Computed values

formula; symmetry; case; functional; result; observed
manganese disulphide; Pnnm; -1.5% uniaxial strain along [100]; PBE; "density of states within about 0.2 eV of the Fermi energy 0.244 states/eV per atom; largest on-site spin moment 1.299 μB"; unstrained MnS2 (pyrite, Pa-3): ordered moment = 5 μB (for Mn)
CsCl-type CdAu; -; -; PBEsol; "density of states within about 0.2 eV of the Fermi energy 0.235 states/eV per atom; ⟨vF⟩ 15.98 10⁵ m/s"; -
ordered Si0.5Ge0.25Sn0.25; P-6m2; -1.2% biaxial strain in the (0001) plane; LDA; "density of states within about 0.2 eV of the Fermi energy 0.141 states/eV per atom; strain energy per atom 3.421 meV atom⁻¹; ⟨σ∥⟩ (tension positive) -1.990 GPa"; -
Ti2AlC MAX phase; -; -; PBE; density of states within about 0.2 eV of the Fermi energy 0.346 states/eV per atom; -